Computed values

According to PBEsol, the magnesium bismuth chloride Mg₂BiCl [R3m] has a volume of 26.3 Å³/atom.